Task: estimate the DFT-r2SCAN result for the (100) surface of intermetallic Ru<sub>2</sub>CuAl<sub>3</sub> (space group Pmma) (10.4 Å thick film).
Answer: density of states N(E) averaged over approximately E<sub>F</sub> ± 0.2 eV 0.602 states/eV per atom

Q: What does DFT-r2SCAN give for a neutral V<sub>K</sub> center in potassium barium tantalum oxide (K<sub>2</sub>BaTa<sub>3</sub>O<sub>9</sub>) (space group P-3m1) (30-atom supercell)?
A: The density of states N(E) averaged over approximately E<sub>F</sub> ± 0.4 eV is 0.125 states/eV per atom.

Q: What does r2SCAN+rVV10 give for P substituting for Te (next to 3 Ti) in TiMnTe4 (space group P-3m1) (1 in 16)?
A: The lattice parameter a is 3.826 Å, the c-axis lattice parameter is 12.53 Å, the mean dopant–neighbour distance over the 3 closest atoms is 2.409 Å and the atomic volume change ΔΩ/Ω<sub>0</sub> is -2.378 %.

Task: estimate the DFT-r2SCAN result for intermetallic Ru<sub>4</sub>Co (space group R-3m).
Answer: density of states N(E) averaged over approximately E<sub>F</sub> ± 0.2 eV 1.074 states/eV per atom, spin polarisation near the Fermi level -7.16 % and maximum local spin moment 1.978 Bohr magnetons

Q: What does DFT-PBEsol give for Al1 As5 B1 Ga3 (space group Imm2)?
A: The formation energy from the elements is -0.2 eV/atom.

Q: What does DFT-PBEsol give for B5 C3 Hf8 (space group I4/mmm) (remark: doubtful)?
A: The ΔE<sub>mix</sub> vs. Fm-3m HfC and Fm-3m HfB is 18.99 meV per atom.

Task: estimate the r2SCAN+D3(BJ) result for a neutral V<sub>Ti</sub> center (site 2 of 2) in intermetallic Ti<sub>3</sub>Nb<sub>3</sub>Ir<sub>2</sub> (space group Pmm2) (32-atom supercell).
Answer: density of states N(E) averaged over approximately E<sub>F</sub> ± 0.4 eV 0.843 states/eV per atom

Q: What does DFT-r2SCAN give for the (0001) surface of Pd2 Se6 Te1 (space group P-31m) (4.8 Å thick film)?
A: The surface energy σ is 0.1 J m-2.